Computed values

Q: What does HSE06 ΔSCF on r²SCAN+rVV10 geometries give for a surface Ti atom (bonded to 5 O, and to F of the adsorbate; 1.5 Å below the adsorbate-free surface's top heavy atom) beside reacted HF (split into F (on Ti) and H (on O)) on hydroxylated anatase TiO2 (001) facet with 4.7 singly coordinated OH groups per nm² (0.78 nm⁻² coverage) (remark: its lab check passed, but had no case like this; the real surface's full reconstruction is left out; other products may be lower; less sure for a transition metal in a compound)?
A: The Ti 2p3/2 binding energy shift relative to the substrate peak is -0.10 eV.

Task: estimate the RPBE ΔSCF on r²SCAN+rVV10 geometries result for a Ti atom (in C6H18N3Ti; bonded to 3 N and H, and to 2 Si of the surface) of reacted TiCp(NMe2)3 (split into C6H18N3Ti (on Si and Ti) and C5H5 (on Ti)) on bare C54-TiSi2(001) (coverage 0.64 per nm²) (remark: not checked against measurements; the thin slab distorts; the surface is metastable, as it has a lower form; other products may be lower; less sure for a transition metal in a compound).
Answer: core-level Ti 2p3/2 binding-energy shift (relative to Ti bonded to 3 N and 5 C in gaseous TiCp(NMe2)3, after adding the adsorbate-free surface's work function) -2.42 eV

Q: What does RPBE ΔSCF on r²SCAN+rVV10 geometries give for a surface Ti atom (bonded to 5 N, and to N of the adsorbate; 0.1 Å below the adsorbate-free surface's top heavy atom; one of 2 alike) beside the adsorbed product of the step SiH2(NEt2)2 → SiH2(NEt2)* + NEt2* on bare TiN(100) (coverage 0.86 per nm²) (remark: its lab check passed, but had no case like this; the program warned about the relaxation's electronic state; the product may have lower forms)?
A: The Ti 2p3/2 binding energy shift relative to the substrate peak is 0.02 eV.